Calculated properties

We ran PBEsol on a (100) thin film of ordered PtGe0.5Si0.5 (≈7-Å-thick layer with the outermost Ge substituted by Pb, indices in the ordered crystal's lattice basis) and found that its mean distance to the nearest neighbour is 2.437 Å, its height between the outermost atoms is 6.772 Å and its distance from a replaced site to the nearest atom of the rest of the film is 2.829 Å. We ran PBEsol on the (010) surface of orthorhombic ordered YAlGe0.5Si0.5 (Amm2, no. 38) (d_slab = 8.0 Å) and found that its mean distance to the nearest neighbour is 2.706 Å, its distance between the film's outermost nuclei is 6.080 Å and its shortest distance between two atoms is 2.599 Å.